| Crystal | Case | Method | Remark | Result |
|---|---|---|---|---|
| α-SiO2 (cristobalite) (101) functionalized with 4.9 NH2 groups per nm² | etch step (*O)SiF3 + HF(g) + NH3(g) → *OH + NH3(g) + SiF4(g) (HF breaking the last Si-O back bond, with NH3 as the proton's relay; once the site has reacted with 2 HF), A_cell = 1.63 nm² | r2SCAN+rVV10 | this method missed its lab check on barriers; the surface is metastable, as it has a lower form | activation barrier (from an intermediate) 0.74 eV; transition-state energy (relative to the separated reactants) -0.95 eV; reverse barrier (from an intermediate) 0.72 eV |
| clean m-WO3(001) | etch step NF3(g) → F (on 1 W) + NF2 (on 1 O) (NF3 breaking its N-F bond), 1.08 nm² slab cell | r2SCAN+rVV10 | not checked against measurements | activation barrier (from the adsorbed state) 0.76 eV; transition-state energy (relative to the separated reactants) 0.25 eV; reverse barrier 1.00 eV; overall barrier (largest rise from any state to a later one) 0.76 eV |
| 2×1 dimer-reconstructed diamond(100) surface, one H per dimer atom | etch step (*C)2(*CH)CH + I(g) → (*C)2(*CH)C• + HI(g) (I• taking H), 1.01 nm² slab cell | HSE06-D3(BJ)//r2SCAN+rVV10 | this method missed its lab check on barriers; no saddle was found; semilocal DFT tends to lower or remove radicals' barriers; the gas has taken charge in one state, which semilocal DFT tends to put too low | activation barrier (from the adsorbed state) 1.72 eV |
| (2×1) Si(100) with one hydrogen atom chemisorbed on each atom of the surface dimers | etch step (*Si)2(*SiH)Si• + HCl(g) → (*Si)2(*SiH)SiCl + H(g) (the dangling bond taking Cl from HCl), A_cell = 1.18 nm² | HSE06-D3(BJ)//r2SCAN+rVV10 | this method missed its lab check on barriers; semilocal DFT tends to lower or remove radicals' barriers | activation barrier (from the adsorbed state) 0.90 eV; transition-state energy (relative to the separated reactants) 0.63 eV; reverse barrier (from the adsorbed products) 0.36 eV; overall barrier (largest rise from any state to a later one, desorption included) 0.90 eV |
| glassy GeSe | reaction Ge-Se + HF → Ge-F + H-Se of one molecule with one Ge-Se bond, at the bond site of the lowest-energy saddle point identified | rev-vdW-DF2 on r2SCAN+rVV10 geometries | barely checked against measurements; a learned potential made the glass; probably about 0.2 eV too low, to judge by coupled cluster on molecules; the attacked bond doesn't fully break | activation barrier (from the molecule's lowest state beside the bond) 0.37 eV |
| clean GaN(000-1) with a 2×2 Ga-adatom reconstruction | reaction NH2N(CH3)2(g) → NH2* + N(CH3)2* (dissociative adsorption; NH2 goes to the N rest atom and N(CH3)2 to the Ga adatom) at an adatom and the nearest rest atom (bare Ga and bare N), in-plane supercell area 1.05 nm² | r2SCAN+rVV10 | this method missed its lab check on barriers | activation barrier (from the adsorbed state) 1.54 eV; transition-state energy (relative to the separated reactants) -0.58 eV; reverse barrier 2.03 eV |
| hydroxylated (0001) surface of α-Al2O3 with a bridging OH density of 15.3 nm⁻² | etch step *Al + *OH + HF(g) + HF(g) → *Al-F + HF(g) + H2O(g) (HF turning OH into H2O, with a second HF as the proton's relay), 1.37 nm² slab cell | r2SCAN+rVV10 | not checked against measurements; a barrierless path may exist; a higher saddle may lie on the way; a lower path may exist; a surface atom is also pulled from its site; the saddle covers only a later part of the step | activation barrier (from the adsorbed state) 1.66 eV; transition-state energy (relative to the separated reactants) -0.02 eV |
| W(110) with 0.9 F per nm² on its terrace | etch step *WO2F + *F → WO2F2(g) (the W is an adatom, and takes F from the terrace), 1.13 nm² cell | r2SCAN+rVV10 | not checked against measurements; a higher saddle may lie on the way; the saddle may be that of another motion | activation barrier 0.24 eV; reverse barrier (from the adsorbed products) 0.26 eV; overall barrier (largest rise from any state to a later one, desorption included) 4.39 eV |
| Si0.5Ge0.5(100)-(2×1), with one H on each dimer atom | etch step H2O2(g) → H2O (near the surface, with no covalent bond to it) + O (on the site's neighbour Si and a further Si), with the surface's Si-Si parted (the first reaction of H2O2 near the Ge-Si back bond of (*Ge)(*Si)(*SiH)GeH), near the site: one Si that starts bonded to Si at 2.34, Si at 2.36, Si at 2.39 and Ge at 2.40 Å, 1.22 nm² cell | HSE06-D3(BJ)//r2SCAN+rVV10 | r2SCAN+rVV10 missed its lab check on barriers; another bond may react more easily; one random arrangement of the alloy | activation barrier (from the adsorbed state) 1.14 eV; transition-state energy (relative to the separated reactants) 0.87 eV; reverse barrier 5.64 eV; overall barrier (largest rise from any state to a later one) 1.14 eV |
| dimerized Ge(100)-(2×1), θ(H) = 1 ML, one H on every dimer atom | reaction Ge-H* + AlCl3 → Ge-AlCl2* + HCl (ligand exchange on a hydrogen-ended surface), in-plane supercell area 1.28 nm² | rev-vdW-DF2//r2SCAN+rVV10 | not checked against measurements; a higher saddle may lie on the way; other bonds change too | activation barrier (from the adsorbed state) 1.24 eV; transition-state energy (relative to the separated reactants) 0.45 eV; reverse barrier (from the adsorbed products) 0.35 eV; overall barrier (largest rise from any state to a later one, desorption included) 1.43 eV |
| monoclinic ZrO2(-111), hydroxylated with 2.3 nm⁻² terminal OH, 2.3 nm⁻² bridging OH and 2.3 nm⁻² H2O | reaction O-H* + ZrCp(NMe2)3 → O-Zr(C5H5)(NMe2)2* + HNMe2 (first ligand exchange), in-plane supercell area 1.33 nm² | RPBE//r2SCAN+rVV10 | r2SCAN+rVV10 missed its lab check on barriers; a lower path may exist | activation barrier (from the adsorbed state) 0.14 eV; transition-state energy (relative to the separated reactants) 0.71 eV; reverse barrier (from the adsorbed products) -0.30 eV |
| clean GaAs(001)-c(4×4)β surface | reaction Sb(CH3)3(g) → Sb(CH3)2* + CH3* (dissociative adsorption) at the two atoms of one dimer (bare As and bare As), the block's central dimer, A_cell = 1.28 nm² | HSE06-D3(BJ)//r2SCAN+rVV10 | r2SCAN+rVV10 missed its lab check on barriers; one fragment hasn't reached its own site | activation barrier (from the adsorbed state) 2.46 eV; transition-state energy (relative to the separated reactants) 1.70 eV; overall barrier (largest rise from any state to a later one) 2.46 eV |
| otherwise H-covered Ge(110) | reaction Br* + H* → HBr(g) (recombinative desorption) at two top atoms that face each other across a trough (Ge-Br and Sn-H), 1.36 nm² cell | r2SCAN+rVV10 | this method missed its lab check on barriers; no saddle was found | activation barrier 2.21 eV; overall barrier (largest rise from any state to a later one, desorption included) 2.21 eV |
| (100) facet of LiF | ligand transfer F* + NbCl5 → Cl* + NbFCl4, which hands Cl to a top Li atom (originally bonded to 5 F), 1.18 nm² slab cell | ωB97M-V//r2SCAN+rVV10 | r2SCAN+rVV10 missed its lab check on barriers; a higher saddle may lie on the way; a lower path may exist | activation barrier (from the adsorbed state) 0.79 eV; transition-state energy (relative to the separated reactants) -0.47 eV; reverse barrier (from the adsorbed products) 0.59 eV; overall barrier (largest rise from any state to a later one, desorption included) 1.23 eV |
| clean NiO(100) | ligand transfer O* + SOCl2 → O-SOCl* + Cl*, which hands Cl to a top Ni atom (originally bonded to 5 O), 1.38 nm² slab cell | r2SCAN+rVV10 | not checked against measurements; a higher saddle may lie on the way; a surface atom is also pulled from its site; the saddle covers only a later part of the step; the saddle may be that of another motion | activation barrier (from the adsorbed state) 0.79 eV |
| glassy Zn2SiO4 | reaction Si-O + NH3 → Si-NH2 + H-O of one molecule with one Si-O bond, at the bond site of the lowest-energy saddle point identified | r2SCAN on r2SCAN+rVV10 geometries | barely checked against measurements; a learned potential made the glass; probably about 0.2 eV too low, to judge by coupled cluster on molecules; the search is unsure in glasses with a metal; includes the molecule's move from another atom, where it may react more easily | activation barrier (from the molecule's lowest state beside the bond) 1.11 eV |
| H-covered AlN(0001) | reaction InCH3(g) + H* → InH(CH3)* (insertion in a surface bond) at a surface Al atom, H on three top atoms in four, 1.00 nm² cell | ωB97M-V//r2SCAN+rVV10 | not checked against measurements; a lower path may exist | activation barrier (from the adsorbed state) 1.85 eV; transition-state energy (relative to the separated reactants) -0.77 eV |
| clean, fully strained Si0.75Ge0.25(001)-2×1, lattice-matched in plane to Si (strain −1.0%) | reaction Bi (adatom) + Si (top layer) → Bi (top layer) + Si (adatom) (an adatom's exchange into the top layer), in-plane supercell area 2.36 nm² | HSE06-D3(BJ)//r2SCAN+rVV10 | not checked against measurements; one random arrangement of the alloy | activation barrier (largest rise from a minimum to a saddle) 1.18 eV; reverse barrier (largest rise from a minimum to a saddle) 1.25 eV |
| adsorbate-free Pt(111) | reaction F* + H* → HF (ligand's removal by adsorbed hydrogen; following HF → F* + H*), in-plane supercell area 1.07 nm² | rev-vdW-DF2//r2SCAN+rVV10 | not checked against measurements; its electronic state is in doubt | activation barrier 0.25 eV; reverse barrier (from the adsorbed products) 0.78 eV |
| otherwise H-terminated 3C-SiC(001)-(2×1) surface | reaction F* + H* → HF(g) (recombinative desorption) at the two atoms of one dimer (Si-F and Si-H), in-plane supercell area 1.52 nm² | HSE06-D3(BJ)//r2SCAN+rVV10 | r2SCAN+rVV10 missed its lab check on barriers; no saddle was found | activation barrier 4.33 eV |
| hydroxylated bixbyite Y2O3(111), with 3.1 bridging OH per nm² | etch step *Y + *OH + HCl(g) + H2O(g) → *Y-Cl + H2O(g) + H2O(g) (HCl turning OH into H2O, with H2O as the proton's relay), 1.94 nm² slab cell | ωB97M-V//r2SCAN+rVV10 | not checked against measurements; a barrierless path may exist; a lower path may exist; the barrier may be largely the molecule's release from another site | activation barrier (from the adsorbed state) 0.25 eV; transition-state energy (relative to the separated reactants) -0.72 eV; reverse barrier (from the adsorbed products) 1.99 eV; overall barrier (largest rise from any state to a later one, desorption included) 1.60 eV |
| amorphous TiO2 | reaction Ti-O + H2S → Ti-SH + H-O of one molecule with one Ti-O bond, at one 2.17 Å bond picked as typical, with the attacked Ti bonded to 6 O, and the leaving O to 3 Ti at angles of 102° and 112° to the bond | PBE0-D3(BJ) on r2SCAN+rVV10 geometries | barely checked against measurements; a learned potential made the glass; other bonds change too; probably about 0.2 eV too low, to judge by coupled cluster on molecules; the search is unsure in glasses with a metal; next to no barrier is left with zero-point energy; the attacked bond doesn't fully break | activation barrier (from the molecule's lowest state beside the bond) 0.18 eV |
| glassy MgSiO3 | reaction Mg-O + H2 → Mg-H + H-O of one molecule with one Mg-O bond, bond length 2.02 Å, site chosen for a low product, attacked atom Mg (5 O), leaving atom O (1 Si, 2 Mg, at 91° and 137° to the bond) | rev-vdW-DF2 on r2SCAN+rVV10 geometries | barely checked against measurements; a learned potential made the glass; other bonds change too; probably about 0.2 eV too low, to judge by coupled cluster on molecules; the search is unsure in glasses with a metal | activation barrier (from the molecule's lowest state beside the bond) 2.07 eV |
| glassy TiSi2O6 | reaction Si-O + H2O → Si-OH + H-O of one molecule with one Si-O bond, at one 1.66 Å bond chosen for a low-energy saddle point, where the Si under attack has 4 O neighbours and the leaving O has 1 Si and 1 Ti, its other bond lying at 142° to this one | r2SCAN on r2SCAN+rVV10 geometries | barely checked against measurements; a learned potential made the glass; other bonds change too; probably about 0.2 eV too low, to judge by coupled cluster on molecules; the search is unsure in glasses with a metal | activation barrier (from the molecule's lowest state beside the bond) 0.42 eV |